Crystal & Space group & Method & Result \\
\hline
CrTc$_2$O$_2$F$_7$ & C2/c & r²SCAN+U & volume 12.6 Å³/atom \\
Bi4B18SeS17 & P1 & r²SCAN+rVV10 & calculated band gap 0.11 eV \\
Mg$_3$TaO$_5$ & Cm & r²SCAN & density 5.71 g/cm³; energy above competing phases 91 meV/atom; cohesive energy 5.93 eV/atom \\
Nb3Rh2As2 & P21/m & r²SCAN+rVV10 & density 9.55 g/cm³; energy above competing phases 127 meV/atom; cohesive energy 6.02 eV/atom; states at Fermi level 0.66 per eV per atom \\